zincblende CdS (space group F-43m, No. 216), nickel substitutional on cadmium, chemical potentials referenced to the elemental phases / rev-vdW-DF2 with HSE06 band edges (remark: not checked against measurements) / ΔH_f (E_F = E_VBM + E_g/2): 1.56 eV / thermodynamically stable charge state at E_F = E_VBM + E_g/2: 0.00 e
amorphous In-Ga-Zn oxide (In:Ga:Zn = 1:1:2), Ga atom (bonded to 4 O; 3.88 Å from the defect) at an O vacancy holding two H (charge 0; as two H on metals; the missing O was bonded to 2 In and 2 Zn; nearest metals Zn at 1.8 Å, In at 2.2 Å, In at 2.4 Å, Zn at 3.0 Å and Ga at 3.4 Å) / LAK on r2SCAN geometries (remark: such values missed their lab check; a learned potential made the glass) / NQCC C_Q for Ga-71: 21.4 MHz
GaP, vacancy on the phosphorus sublattice, most favourable atomic arrangement for each defect charge / DD-r2SCAN (remark: not checked against measurements) / min eig(P_ij), elastic dipole tensor, q = +1, E_F − E_VBM = 0 (positive for expansion): -7.5 eV / intermediate principal value of the elastic dipole tensor (positive = expansive) for charge state +1, Fermi level at the VBM: -2.4 eV / maximum eigenvalue of the elastic dipole tensor P_ij for q = +1 and E_F = E_VBM (positive = expansive): -0.7 eV
MoO2(CH3)I* + H* → MoO2I* + CH4* on Mo(321) / RPBE//rev-vdW-DF2 (remark: this method puts whole depositions too far uphill) / ΔE_rxn (species adsorbed separately): 0.44 eV
T-phase (P42/nmc) HfO2 (110) film with 6 layers of metal ions and vacuum on both sides, hkl for a 3.6 × 3.6 × 5.2 Å cell, ε_biax = -1.5%, bare / HSE06 on r2SCAN+rVV10 geometries (remark: not checked against measurements; it may have no barrier to the lower form; only metastable; the k-mesh can miss a band edge) / electron affinity E_vac − E_C (bulk E_C, avg. of both faces): 2.98 eV
wurtzite-structure AlN, (0001) layer under equibiaxial strain of -1%, domain-wall-free polarity inversion through the h-BN-like layered structure / DFT (LDA) (remark: the same calculation in r2SCAN+rVV10 missed its lab check; real films switch at far lower fields) / intrinsic E_c from the steepest slope of the path (forward): 43.1 MV/cm / theoretical intrinsic coercivity from the steepest slope of the polarization-reversal path, backward: 43.4 MV/cm
low-density non-crystalline InGaZnO4 (mass density 5.53 g/cm³), O atom (bonded to 2 In and 2 Ga; to 1 In and 2 Ga without the defect; 2.83 Å from the defect) at interstitial H (charge -1; as a hydroxyl; nearest metals Ga at 2.4 Å, Ga at 2.5 Å, Zn at 2.5 Å, Zn at 2.7 Å and In at 2.9 Å) / HSE06 on r2SCAN geometries (remark: such values missed their lab check; a learned potential made the glass; metals trap two of the electrons, and in HSE06 such forms are almost never as stable as charge +1; includes a lasting rearrangement of the glass; the sign means little, as η is near 1) / ¹⁷O quadrupolar coupling constant C_Q: 2.52 MHz
polar o-ZrO2 with 6.25% of the cations replaced by Ga and 1.56% of the O sites left vacant as compensation, one Zr30Ga2O63 quasi-random supercell as a single-domain (001) film, equibiaxial strain of +1%, Voigt axes set with 1 on the long axis and 3 on the polarization vector counted from the fluorite structure / DFT (LDA) (remark: not checked against measurements) / piezoelectric constant e33: -1.69 C/m2 / piezoelectric constant e31: -0.99 C/m2 / piezoelectric constant e32: -1.76 C/m2 / piezoelectric constant e15: -0.21 C/m2 / piezoelectric constant e24: 1.01 C/m2
gas-phase reaction GeCl(NH2)3 → GeCl(NH2)2 + NH2 / a collision-limit estimate on r2SCAN-D4//PBE0-D3(BJ) (remark: not checked against measurements) / common logarithm of an upper bound on the high-pressure-limit rate constant in s⁻¹ at 200 °C: -18.0 / common logarithm of an upper bound on the high-pressure-limit rate constant in s⁻¹ at 300 °C: -11.6 / common logarithm of an upper bound on the high-pressure-limit rate constant in s⁻¹ at 400 °C: -7.1
amorphous indium gallium oxide with an atomic In:Ga ratio of 1:1, Ga atom (bonded to 6 O; to 5 O without the defect; 2.96 Å from the defect) at interstitial H (charge +1; as a hydroxyl; nearest metals In at 2.6 Å, Ga at 2.8 Å, In at 2.8 Å, Ga at 3.0 Å and Ga at 3.0 Å) / DFT-r2SCAN (remark: not checked against measurements; a learned potential made the glass; without the cell's charged background, about 0.2 eV higher per unit of positive charge; with the core hole its sign may differ) / Ga 1s XPS binding energy shift (initial-state approximation) referenced to the mean of all Ga sites in the defect-free film: 0.60 eV / Ga 1s BE shift (initial state only, same atom, defective minus pristine): 0.15 eV
GaN (space group P6_3mc, No. 186), mode I cleavage on (11-20), B4 structure, cut through a 1.59 Å interplanar gap, each side ending in Ga and N atoms / PBEsol on rescaled r2SCAN geometries (remark: not checked against measurements) / Griffith work of fracture after relaxation in a 1×1 in-plane cell (both fracture surfaces together): 3.73 J m-2 / unrelaxed work of separation (both surfaces combined): 4.62 J m-2 / critical stress σ_c for rigid cleavage, estimated at the r²SCAN peak-stress opening: 37.0 GPa
O⁻ formation from gas-phase CoOCl2⁻ by neutral loss of CoCl2 / ωB97M-V//ωB97X-D3(BJ) (remark: not checked against measurements; unsure, as CCSD(T) disagrees; the double hybrid and the other functionals disagree) / dissociation energy (T = 0 K): 4.54 eV
Si3Ge (space group P-4m2) in which As replaces 3.12% of the Ge atoms (3.8×10²⁰ cm⁻³), ordered alloy, periodic dopants in charge state q = 0, undoped lattice parameters from r2SCAN, w/o SOC / DFT-r2SCAN (remark: not checked against measurements) / rms electron–impurity matrix element times supercell volume at momentum transfer 0.57 Å⁻¹, 0.21 eV from the band edge: 29 eV Å³
single Se atom on freestanding graphene with one C monovacancy / RPBE-D3(0) on r2SCAN+rVV10 geometries (remark: r2SCAN+rVV10 missed the one such barrier measured; partly strain, at r2SCAN+rVV10's lattice constant) / saddle-point energy for passage through the sheet relative to the isolated atom: -1.07 eV
non-crystalline SiO2 with 4.1 surface OH groups per square nanometer, reaction Ru(tmm)(CO)3 → Ru(tmm)(CO)2* + CO (Ru(tmm)(CO)3 = tricarbonyl(trimethylenemethane)ruthenium) at a full inhibitor layer of butylphosphonic acid (bound by BuPO3H2 + OH* → PC4H10O3* + H2O; 3.4 per nm²), slab cell with a surface area of 1.45 nm² / HSE06-D3(BJ)//r2SCAN+rVV10 (remark: not checked against measurements; from a constrained structure, not a true saddle; one patch of a glass that a learned potential made; the slab has a lower form) / transition-state level, with the zero of energy at the separated reactants: 3.13 eV / transition-state energy relative to the adsorbed state: 3.88 eV / shift of the transition-state energy by the inhibitor, inhibited less uninhibited surface, each at its best site: 2.19 eV
isolated neutral V–Br diatomic system, most stable electronic state found, E = 0 for the dissociated atoms / scalar-relativistic PBE0 (remark: not checked against measurements) / pair interaction energy at an interatomic distance of 0.6 Å: 761.9 eV / pair interaction energy at an interatomic distance of 0.7 Å: 467.3 eV / pair interaction energy at an interatomic distance of 0.8 Å: 293.5 eV / pair interaction energy at an interatomic distance of 0.9 Å: 185.0 eV / pair interaction energy at an interatomic distance of 1 Å: 117.3 eV / pair interaction energy at an interatomic distance of 1.1 Å: 75.17 eV